Calculated properties

[HSE06 on r²SCAN+rVV10 geometries] free-standing ZrO2 slab (parent phase: tetragonal P42/nmc, orientation: (001), cation layers: 6), indices for (a, b, c) = (3.6, 3.6, 5.2) Å, 2 NH3(ads) per 26 Å² on each side (remark: not checked against measurements; it may have no barrier to the lower form; only metastable): surface energy per unit area (mean of both faces, relative to the crystal and free NH3 at 0 K) = 0.47 J/m², total energy referenced to the bulk monoclinic (P21/c) crystal and isolated NH3 molecules at T = 0 K = 222.3 meV per cation, mean NH3 uptake energy per molecule, relative to the adsorbate-free film (negative if downhill) = -0.646 eV
[r²SCAN+rVV10] a free-standing (111) film of 5 cation layers cut from monoclinic (P21/c) HfO2, with 4 × (O added as a peroxide) on each face per 49 Å² cell (remark: not checked against measurements): surface energy per unit area (mean of both faces, relative to the crystal and free O2 at 0 K) = 2.29 J/m², total energy referenced to the bulk monoclinic (P21/c) crystal and isolated O2 molecules at T = 0 K = 694.2 meV per cation, E_ads per O bound as peroxide (vs. bare film + O2, negative if favorable) = 0.424 eV, absolute electrostatic potential energy difference between the vacuum regions on either side of the slab = 0.01 eV, ionisation potential shift relative to the clean slab (measured from the bulk valence band maximum, averaged over the two faces) = 1.11 eV
[HSE06 on r²SCAN+rVV10 geometries] substrate-free Hf0.5Zr0.5O2 film with a thickness of 6 cation layers, cut parallel to the (100) plane of the polar Pca21 crystal, P ∥ c, alternating Hf/Zr planes, 4 H2O(ads)/26 Å² on each face (remark: the same calculation in r2SCAN+rVV10 missed its lab check): surface energy per unit area (mean of both faces, relative to the crystal and free H2O at 0 K) = -0.71 J/m², mean H2O uptake energy per molecule, relative to the adsorbate-free film (negative if downhill) = -0.861 eV
[RPBE on rescaled PBEsol geometries] Ru [P63/mmc], (30-32) surface, unreconstructed, terrace ending in a close pair of planes, vicinal to (10-11), lowest-energy edge termination in PBEsol, whose least coordinated atom is Ru with 8 neighbours (remark: not checked against measurements): surface energy per unit area = 2.75 J/m²
[r²SCAN+rVV10] free-standing α-Al2O3(01-12) thin film (corundum, R-3c, 8 cation layers), indices for (a, b, c) = (4.8, 4.8, 13.0) Å, 1 NH3(ads) per 24 Å² on each side (remark: not checked against measurements): surface energy per unit area (mean of both faces, relative to the crystal and free NH3 at 0 K) = 1.12 J/m², E_rel (refs. bulk R-3c α phase and free NH3, 0 K) = 211.8 meV per cation, mean NH3 uptake energy per molecule, relative to the adsorbate-free film (negative if downhill) = -1.625 eV
[PBEsol on r²SCAN+rVV10 geometries] free-standing (0001) film of 6 cation layers cut from layered hexagonal (P63/mmc) GaN, clean slab, indexed to a 3.3 × 3.3 × 4.7 Å bulk cell (remark: not checked against measurements): surface energy per unit area (mean of both faces) = 0.40 J/m², energy above the bulk wurtzite phase (P63mc) = 549.6 meV per cation, energy of the crystal that it was cut from relative to the bulk wurtzite (P63mc) phase = 470.8 meV per cation, absolute electrostatic potential energy difference between the vacuum regions on either side of the slab = 0.01 eV
[r²SCAN+rVV10] a free-standing (0001) film of 2 cation layers cut from wurtzite (P63mc) ZnO, 2×2 cell, with 2 × (F⁻ added on the positive face and H⁺ added on the negative face) per 36 Å² cell (remark: not checked against measurements): surface energy per unit area (mean of both faces, relative to the crystal and free HF at 0 K) = 0.42 J/m², energy above the bulk hexagonal wurtzite phase (P63mc) plus free HF at 0 K = 234.7 meV per cation
[r²SCAN on r²SCAN+rVV10 geometries] unsupported AlN(110) film (NaCl structure, Fm-3m, 10 cation layers), nothing adsorbed on either face (remark: not checked against measurements): surface energy per unit area (mean of both faces) = 3.55 J/m², energy above the bulk wurtzite phase (P63mc) = 839.7 meV per cation, energy of the crystal that it was cut from relative to the bulk wurtzite (P63mc) phase = 331.0 meV per cation, absolute electrostatic potential energy difference between the vacuum regions on either side of the slab = 0.01 eV